DFT results

Within PBEsol, harmonic, SnTa$_{2}$ [#62] (element: Sn) is found to have a Sn RMS thermal displacement per Cartesian direction at 298 K from PBEsol of 0.064 Å.